With r²SCAN, we obtain for an extra Cu atom in amorphous Ru80P20 (relaxed from the largest voids, mean over sites) (remark: not checked against measurements; a learned potential made the glass) a formation energy in the Cu-rich limit (bulk Cu reference) of 0.84 eV.

With r2SCAN+rVV10, we obtain for B3 (zinc blende) AlN containing 18.8 at.% substitutional Ca (cation-site basis) and 6.25% compensating V_N (N-site basis) (stress-free, one quasi-random Al39Ca9N45 cell) (remark: not checked against measurements) a relative energy with respect to the wurtzite phase of 149.8 meV per formula unit.

With RPBE//r2SCAN+rVV10, we obtain for the etch step (*C)3SiH + H2O(g) + H2O(g) → (*C)3Si(OH) + H2(g) + H2O(g) (H2O replacing H, with a second H2O as the proton's relay) on H-terminated 4H-SiC(0001) (one H per surface Si atom) (0.98 nm² cell) (remark: not checked against measurements; on the hexagonally stacked one of this polytype's two terraces) a pre-reaction coadsorption energy of the two molecules (negative values indicate binding) of -0.10 eV, a reaction energy from separated reactants to separated products of -0.61 eV, a reaction energy from separated reactants to adsorbed products of -0.67 eV and an energy change on desorption of both gaseous product molecules of 0.06 eV.

Calculations on the reaction SiCl2(g) + Cl* → SiCl3* (insertion in a surface bond) at a surface Si atom on Cl-terminated Si(001)-(2×1) under −3.0% biaxial strain (2.22 nm² cell) with HSE06-D3(BJ)//r2SCAN+rVV10 (remark: not checked against measurements) yield an activation barrier relative to the adsorbed state of 0.43 eV, an energy of the transition state above the separated reactants of 0.05 eV, a reverse activation barrier Ea(rev) of 1.56 eV and an overall energy barrier (largest rise from any state to a later one) of 0.43 eV.

With CCSD(T)//ωB97X-D3(BJ), we obtain for the removal of one bromine atom from an isolated SnH₂Br molecule to leave SnH₂ (remark: not checked against measurements) a bond dissociation energy D_0 of 2.24 eV.

With r2SCAN on r2SCAN+rVV10 geometries, we obtain for a freestanding (001)-oriented HfO₂ thin film 6 cation layers thick, cut from the ferroelectric orthorhombic Pca2_1 phase (polar axis c, with 2 × (OH⁻ added on the positive face and H⁺ added on the negative face) per 26 Å² cell, faces named by its polarization as cut) (remark: not checked against measurements; the film left that phase as it relaxed, and what it became depends on the search) a surface excess energy per unit area relative to the parent crystal and gaseous H₂O at 0 K, averaged over both sides of 0.291 J m⁻² and a total energy referenced to the bulk monoclinic (P21/c) crystal and isolated H₂O molecules at T = 0 K of 141.0 meV per cation.

With PBE0-D3(BJ)//ωB97X-D3(BJ), we obtain for the electron-impact fragmentation of Hf(SiH₃)Cl₃ gas into the positive ion HfCl₃⁺ and the negative ion SiH₃⁻ (remark: not checked against measurements) a 0 K thermochemical limit for the reaction of 9.05 eV.

Calculations on monolayer H-MoTe2 on a polar monolayer of α-In2Se3-type Ga2S3 (1×1 on 1×1 cells, the polar layer strained to fit, the polar layer's dipole towards H-MoTe2, which lies on its fourfold side) with HSE06-D3(BJ) on r2SCAN+rVV10 geometries (remark: not checked against measurements) yield an electrostatic potential difference (top vacuum minus bottom vacuum) of 1.670 V.

Calculations on a Ga atom (bonded to 4 O; to 5 O without the defect; 2.73 Å from the defect) at interstitial H (charge +1; as a hydroxyl; nearest metals Ga at 2.5 Å, Ga at 2.5 Å, Ga at 2.7 Å, Ga at 3.3 Å and Ga at 3.5 Å) in amorphous indium-gallium oxide (1:2 In:Ga) with r²SCAN (remark: such values missed their lab check; a learned potential made the glass) yield a ⁷¹Ga quadrupole coupling constant (C_Q) of -21.0 MHz and an asymmetry parameter η of the electric field gradient tensor of 0.80.

Calculations on gaseous Ni(MeCp)F (name: fluoro(methylcyclopentadienyl)nickel) with B2GP-PLYP-D3(BJ)//ωB97X-D3(BJ) (remark: the singlet is spin-contaminated, so the true gap is probably about twice this) yield a singlet–triplet splitting ΔEST (singlet minus triplet, no ZPE) of 0.55 eV.

With scalar-relativistic ωB97M-V, we obtain for the isolated neutral C–Zr diatomic system (lowest electronic state found, classical scattering by the repulsive part of the potential, by centre-of-mass energy) (remark: not checked against measurements) a momentum-transfer cross section at 100 eV of 2.46 Å², a momentum-transfer cross section at 300 eV of 1.45 Å², a momentum-transfer cross section at 1000 eV of 0.669 Å² and a momentum-transfer cross section at 3000 eV of 0.290 Å².

With B2GP-PLYP-D3(BJ)//ωB97X-D3(BJ), we obtain for the electron-impact fragmentation of Rh(OAc)₂ gas into the positive ion Rh(OAc)⁺ and the negative ion OAc⁻ (remark: not checked against measurements) a 0 K thermochemical limit for the reaction of 8.72 eV.

With detailed balance with unit sticking on r2SCAN+rVV10//rev-vdW-DF2, we obtain for SiI4 adsorbed on Ru/Si-terminated CsCl-type RuSi(110) (remark: the same calculation in rev-vdW-DF2 missed its lab check on binding energies; a pose with a barely broken bond is lower; some starts fell apart, so it may be short-lived) a log10 of the rate constant for desorption in s⁻¹ at 200 °C of 2.7, a log10 of the rate constant for desorption in s⁻¹ at 300 °C of 5.1 and a log10 of the rate constant for desorption in s⁻¹ at 400 °C of 6.7.

Calculations on Hf₀.₅Zr₀.₅O₂ with tungsten on 6.25% of its cation sites and charge-compensating vacancies on 3.12% of its cation sites, in the polar orthorhombic Pca2_1 phase (stress-free, one quasi-random Zr15Hf14W2O64 cell, single domain, axis 1 the long one and 3 along the polarization as counted from fluorite) with r2SCAN+rVV10 (remark: not checked against measurements) yield an elastic modulus C11 of 325 GPa, an elastic modulus C22 of 358 GPa, an elastic modulus C33 of 343 GPa, an elastic modulus C23 of 115 GPa, an elastic modulus C13 of 89 GPa and an elastic modulus C12 of 125 GPa.

Calculations on CaPt₅ (P6/mmm) (averaged over orientations, single crystal with fully diffuse surfaces) with RPBE + a Boltzmann size-effect model (remark: not checked against measurements; its bulk resistivity comes from a calculation that missed its lab check) yield a thin-film resistivity at 295 K and 5 nm thickness of 32.6 micro-ohm cm, a thin-film resistivity at 295 K and 10 nm thickness of 26.1 micro-ohm cm, a thin-film resistivity at 295 K and 20 nm thickness of 22.7 micro-ohm cm and a thin-film resistivity at 295 K and 50 nm thickness of 20.8 micro-ohm cm.

With r2SCAN+rVV10 on rescaled rev-vdW-DF2 geometries, we obtain for outward diffusion of H at the Si-terminated PtSi(011) surface (axes b < a < c, 1.3 H atoms/nm², from its most stable site 2.37 to 4.73 Å deep to that up to 2.37 Å deep) (remark: not checked against measurements; a lower route may have been missed) an overall electronic energy barrier (w/o ZPVE) of 0.29 eV.

Calculations on dissociative electron attachment to gas-phase SiF₂ yielding F⁻ and SiF with CCSD(T)//ωB97X-D3(BJ) (remark: not checked against measurements) yield a 0 K thermochemical limit for the reaction of 3.28 eV.

Calculations on gaseous MoCpCl(CO)3 (name: tricarbonylchloro(cyclopentadienyl)molybdenum) with B2GP-PLYP-D3(BJ)//ωB97X-D3(BJ) (remark: not checked against measurements) yield an ionisation energy (vertical) of 8.01 eV, an adiabatic ionization energy (AIE) of 7.58 eV, an EA_v of 0.75 eV, an adiabatic EA of 1.64 eV and a vertical electron detachment energy of the anion of 2.25 eV.

Calculations on the reaction Ni* + 2 F* + Al(CH3)3(g) → Ni vacancy + NiF(CH3)(g) + AlF(CH3)2(g) at a top Ni atom (originally bonded to 5 F) on NiF₂(110) (1.20 nm² cell) with rev-vdW-DF2//r2SCAN+rVV10 (remark: r2SCAN+rVV10 missed its lab check on which materials etch) yield an overall ΔE per removed atom of 3.27 eV.

With binary-encounter-Bethe (BEB) theory on Hartree-Fock orbitals with an ωB97M-V threshold, we obtain for gaseous AlMe(SH) (name: methyl(sulfanyl)aluminium) (remark: not checked against measurements) a total electron-impact ionization cross section at 8 eV of 0.132 Å², a total electron-impact ionization cross section at 10 eV of 0.571 Å², a total electron-impact ionization cross section at 12 eV of 1.34 Å², a total electron-impact ionization cross section at 15 eV of 2.78 Å², a total electron-impact ionization cross section at 20 eV of 5.47 Å² and a total electron-impact ionization cross section at 30 eV of 8.57 Å².

Calculations on the gas-phase dissociation SnH2(OH)2 → SnH2(OH) + OH with ωB97M-V//ωB97X-D3(BJ) (remark: not checked against measurements) yield a bond dissociation energy D_0 of 3.93 eV.

With HSE06-D3(BJ)//r2SCAN+rVV10, we obtain for the reaction [C2H3O2]* + Ru(tmm)(CO)3 → [C2H3O2]Ru(tmm)(CO)2* + CO (Ru(tmm)(CO)3 = tricarbonyl(trimethylenemethane)ruthenium) at a full inhibitor layer of acetic acid (bound by AcOH + OH* → C2H3O2* + H2O; 3.9 per nm²) on amorphous Ta2O5 with 4.7 OH per nm² (1.27 nm² cell) (remark: not checked against measurements; one patch of a glass that a learned potential made; the slab has a lower form) a ΔEr for forming the adsorbed products from the non-interacting reactants of 0.36 eV and a reaction energy from the separated reactants to the separated products of 0.67 eV.

Calculations on the gas-phase dissociative electron attachment e⁻ + BH(NEt2) → BH⁻ + NEt2 with CCSD(T)//ωB97X-D3(BJ) (remark: not checked against measurements) yield a 0 K thermochemical limit for the reaction of 4.40 eV.

With ωB97M-V//ωB97X-D3(BJ), we obtain for the gas-phase dissociative ionization e⁻ + WF4(OH) → WF4⁺ + OH + 2 e⁻ (remark: not checked against measurements) a 0 K thermochemical limit for the reaction of 12.96 eV.

With LAK on r2SCAN geometries, we obtain for heavily nitrogen-doped 3C-SiC (F-43m, doping concentration 1.8×10²¹ cm⁻³, 3.7% Si-site substitution) (periodic array of neutral dopants, at the undoped r2SCAN lattice, site symmetry 3m, no spin-orbit coupling) (remark: not checked against measurements) a doping-induced shift of the lowest sublevel of the split conduction band edge (majority spin) of -0.890 eV, a spectral weight of the lowest majority-spin level of the split conduction band minimum of 9 %, a doping-induced conduction band edge shift ΔEc for the second split level from the bottom (majority spin) of 0.178 eV and a spectral weight of the second-lowest level into which the conduction band edge splits (majority spin) of 86 %.

Calculations on one Si atom on free-standing pristine monolayer h-BN (where it lands) with RPBE-D3(0) on r2SCAN+rVV10 geometries yield a total m_spin of 2 μ_B.

Calculations on the reaction O-Co(C5H5)* + H2O → O-Co(OH)* + CpH (co-reactant's ligand exchange; following O-H* + CoCp2 → O-Co(C5H5)* + CpH; the grafted Co is bonded to one O and one OH of the surface) on hydroxylated α-cristobalite SiO₂(101) with 4.9 single silanols per nm² (1.63 nm² cell) with r2SCAN+rVV10 (remark: not checked against measurements; the reference surface isn't in its lowest form; the reference surface relaxed to a lower form) yield a reaction energy from separated reactants to separated products of 0.93 eV, an E_rxn at the most stable site found (separated products vs. separated reactants) of 0.59 eV, a reaction energy from separated reactants to adsorbed products, before desorption of -0.13 eV and a product desorption energy of 1.07 eV.

With CCSD(T)//ωB97X-D3(BJ), we obtain for the gas-phase ion-pair formation e⁻ + Ni(MeCp) → Ni⁺ + MeCp⁻ + e⁻ (remark: not checked against measurements) a 0 K thermochemical limit for the reaction of 9.11 eV.

With r2SCAN+rVV10, we obtain for MoCl5 adsorbed on a full inhibitor layer of trichloro(propyl)silane (bound by Si(nPr)Cl3 → SiC3H7* + 3 Cl*; 1.3 per nm²), less one molecule per cell, on bare W(110) (1.48 nm² cell) (remark: not checked against measurements; the inhibitors move aside, over an unknown barrier) an adsorption energy of the intact molecule, negative when bound of -6.73 eV.

With HSE06, we obtain for the point defect Ir_{Y} in cubic O₃Y₂ (Ia3̄) (on the 8a site with 6 O neighbours at a mean 2.28 Å) (remark: spin-orbit coupling matters here, and is left out; less sure for a partly filled d or f shell; a charge may not be stable; the host's gap may be too narrow) a (0/-) acceptor level above the valence band of 4.52 eV, a (0/-) acceptor level below the conduction band of 1.13 eV, a (-/2-) double acceptor level above the valence band of 4.71 eV and a (-/2-) double acceptor level below the conduction band of 0.94 eV.

Calculations on gaseous WO2(NH2) (name: amidodioxotungsten) with B2GP-PLYP-D3(BJ)//ωB97X-D3(BJ) (remark: not checked against measurements) yield an ionisation energy (vertical) of 9.02 eV, an adiabatic ionization energy (AIE) of 8.44 eV, an EA_v of 1.63 eV, an adiabatic EA of 1.80 eV and a vertical electron detachment energy of the anion of 1.86 eV.

Calculations on wurtzite AlN alloyed with Be and Si at 12.5% and 12.5% of the cation sites, respectively (stress-free, one quasi-random Al36Be6Si6N48 cell) with r2SCAN+rVV10 yield a mass per unit volume of 3.264 g/cm^3, an effective polar phonon frequency (⊥ c) of 660 cm^-1 and a c-axis effective polar phonon wavenumber of 607 cm^-1.